Crystal	Symmetry	Case	Theory	Remark	Average electron effective mass [m_e]
MgAgInS3	Cm	-	GGA-PBEsol	-	0.15
K2SrCd2O4	C2/m	-	OFR2	-	0.43
ScSiSe3	R-3	free-standing 2D crystal, 4 layers thick	HSE12	-	0.47
Li2ThBr6	P-31m	-	r2SCAN+D3(BJ)	doubtful	8.13
NiPt3O8	P-3m1	-	BEEF-vdW	doubtful: it relaxed to a cell whose proportions differ from the given one's by over 8%	2.93
Ga3Al2P4Sb	Imm2	-	LDA	-	0.15
InAl3AsSb3	Cm	-	HSE	-	0.12
Hf2ZrTi2S10	C2/m	-	rev-vdW-DF2	doubtful: the gap is so narrow that the bands may be inverted	0.64
AgBGeO4	I-4	-	optB86b-vdW	-	0.39
CaYCuTe3	P2_1/m	-	r2SCAN+rVV10+SOC	-	0.37
Sr6Se2TeS3	Cm	-	LDA	doubtful	0.38
Mg2HgZnS4	I-42m	-	HSE	-	0.22
ScInN2	P3m1	-	r²SCAN	-	0.22
PtOF2	Pca21	-	r2SCAN+D3(BJ)	-	2.01
Cs2HOCl	P21/m	-	HISS	-	0.42
HfTeSe4	C2/m	free-standing 2D crystal, 2 layers thick	LDA	doubtful	0.14